First-principles data

Crystal	Space group	Case	Theory	Remark	C 1s core-level binding energy shift relative to substitutional C on the S site in charge state -2 [eV]
2H-WS2	P63/mmc	C on S's site next to N on S's site, 2H polytype, at the measured lattice, charge -1, atom: C with 1 N at 1.68 Å and 3 W at 2.03 Å, part of the defect	PBEsol ΔSCF on r2SCAN geometries	such values missed their lab check	2.04